First-principles data

Q: What does PBEsol (partly with r²SCAN force constants) + T-matrix and Boltzmann transport give for the Fe_{C} defect in beta-SiC (charge +1, 1 unpaired electron, Fe relaxed off the site, like an interstitial beside a vacancy, no free-carrier scattering, 1e20 defects/cm³) (remark: the same calculation in r2SCAN missed its lab check on dopants that give free carriers; leaves out scattering by the defect's spin or reorientation; from a small supercell, whose images affect the defect strongly; rough, as it relaxed to another structure than r2SCAN's; that move may be an artifact of one k-point; sensitive to a small gap between the defect's levels)?
A: The average phonon-defect relaxation rate 1/τ at 2 THz, mass mismatch only is 0.21 ns⁻¹, the average phonon-defect relaxation rate 1/τ at 3 THz, mass mismatch only is 1.3 ns⁻¹, the average phonon-defect relaxation rate 1/τ at 4 THz, mass mismatch only is 5.8 ns⁻¹, the average phonon-defect relaxation rate 1/τ at 6 THz, mass mismatch only is 82 ns⁻¹, the average phonon-defect relaxation rate 1/τ at 8 THz, mass mismatch only is 94 ns⁻¹ and the average phonon-defect relaxation rate 1/τ at 12 THz, mass mismatch only is 48 ns⁻¹.